DFT results

MnFe₃PdNi (#6), substitutional Co impurity at the Pd site, 1 out of 6
functional: r2SCAN
remark: doubtful: a reported test of magnetic order or of stability may not show what is said of it
total magnetization of the cell: 82.77 μB
highest spin moment of any atom: 3.652 μB

KCuTe (#194), substitutional Pb impurity at the Cu site, 1 out of 8
functional: LDA
remark: doubtful: the moment doesn't fit the electron count, so bands are partly filled on this k-mesh
total magnetization of the cell: 0.667 μB
highest spin moment of any atom: 0.414 μB

Sr4Te3 (R-3m), neutral Sr vacancy (6-fold site), 28-atom cell
functional: TASK
remark: doubtful: the moment doesn't fit the electron count, so bands are partly filled on this k-mesh
total magnetization of the cell: 1.773 μB
highest spin moment of any atom: 0.036 μB

YCu₂O₄ (#15), substitutional Ni impurity at the Cu site, 1 out of 8
functional: HSE12s
total magnetization of the cell: 3 μB
highest spin moment of any atom: 0.787 μB

Cd3Hg3S4Te2 (P3m1), As substituting for Te (site 1 of 2), 1 in 6
functional: r2SCAN
remark: doubtful
total magnetization of the cell: 0.120 μB
highest spin moment of any atom: 0.026 μB

Lu₃TaO₇ (#20), substitutional Ti impurity at the Lu site (7-fold site), 1 out of 12
functional: PBEsol
total magnetization of the cell: 1 μB
highest spin moment of any atom: 0.413 μB

Ru3Sn7 (Im-3m), Fe substituting for Sn (7-fold site), 1 in 28
functional: PBEsol
remark: doubtful: the moment doesn't fit the electron count, so bands are partly filled on this k-mesh
total magnetization of the cell: 3.25 μB
highest spin moment of any atom: 2.871 μB

rutile VO2 (P42/mnm), La substituting for V, 1 in 8
functional: HISS
total magnetization of the cell: 6 μB
highest spin moment of any atom: 1.653 μB

orthorhombic MgGeN₂ (#33), substitutional Mn impurity at the Ge site, 1 out of 8
functional: r2SCAN
total magnetization of the cell: 3 μB
highest spin moment of any atom: 2.742 μB

hexagonal close-packed Ni, Ir substitutional, 1 out of 36
functional: r2SCAN
remark: doubtful
total magnetization of the cell: 25.14 μB

MgCd₂SSe₂ (#44), substitutional Sb impurity at the Se site, 1 out of 10
functional: PBEsol
total magnetization of the cell: 0.999 μB
highest spin moment of any atom: 0.256 μB

Sb₄O₅Br₂ (#14), neutral Sb monovacancy (3-fold site), 44 atoms per supercell
functional: PBEsol
total magnetization of the cell: 1 μB
highest spin moment of any atom: 0.140 μB